DFT results

monoclinic PbSi5C5Sn (space group Cm) by MACE-MPA-0 (machine-learned potential) → lowest Γ-point phonon frequency excluding acoustic modes (imaginary reported as negative) 47.40 1/cm
tetragonal Sr2PbTiO6 (space group P4/mmm) by PBEsol → lowest Γ-point phonon frequency excluding acoustic modes (imaginary reported as negative) -217.8 1/cm
LiVO2 (space group R-3m), -3% uniaxial strain along [0001] by PBEsol → lowest Γ-point phonon frequency excluding acoustic modes (imaginary reported as negative) 304.4 1/cm
tetragonal Ta3VSe10 (space group P-4) by PET-MAD-S 1.6 (machine-learned potential) → lowest Γ-point phonon frequency excluding acoustic modes (imaginary reported as negative) 44.23 1/cm